First-principles data

Within rev-vdW-DF2, O2 adsorbed on the MeCp-precovered Ir(111) surface (1.9 MeCp/nm²) (1.61 nm² cell) is found to have a shortest O-Ir distance (adsorbate O, surface Ir) of 1.99 Å and an O–O bond length in the adsorbate of 1.44 Å.